{"compound": "InGa5P3Sb3", "space_group": "P3m1", "system": "P = 3 GPa", "method": "r2SCAN", "average volume per atom [A^3/atom]": 24.2}
{"compound": "LuBr2Cl", "space_group": "P1", "system": "on the lattice of InBr2Cl", "method": "DD-r²SCANH", "theoretical lowest direct band-gap energy E_dir [eV]": 6.660}
{"compound": "Ti3Zn2Al", "space_group": "P4/mmm", "method": "PBEsol+SOC", "average DOS within approximately ±0.2 eV of the Fermi level [states/eV per atom]": 1.009}
{"compound": "Pt5Zn3", "space_group": "R-3m", "method": "PET-MAD-S 1.6 (machine-learned potential)", "C44 [GPa]": 64.94, "Poisson's ratio (Voigt–Reuss–Hill average)": 0.342, "polycrystalline longitudinal elastic wave velocity vl [km s⁻¹]": 4.091, "transverse sound velocity vt of the polycrystalline aggregate [km s⁻¹]": 2.005, "Debye temperature (elastic) [K]": 273.7}
{"compound": "CaZnAsI", "space_group": "R-3m", "method": "PET-OMat-S+D3(BJ) (machine-learned potential)", "remark": "without LO-TO splitting", "highest Γ-point phonon frequency [cm⁻¹]": 253}
{"compound": "B2NAs", "space_group": "P-4m2", "system": "P = 5 GPa", "method": "HSE06", "theoretical band-gap energy [eV]": 0.87}
{"compound": "HfIn2Sn", "space_group": "I-4m2", "method": "HISS", "incompressibility [GPa]": 88}
{"compound": "InAl2P3", "space_group": "I-4m2", "method": "GFN1-xTB (tight binding)", "average volume per atom [A^3/atom]": 23.1}